First-principles data

We ran PBEsol on Au self-diffusion along the Σ9 (114)[1-10] symmetric tilt grain boundary in fcc Au (remark: the same calculation in r2SCAN missed its lab check; may depend on the cell's width) and found that its E_m of the Au self-interstitial along [221̄] is 0.47 eV.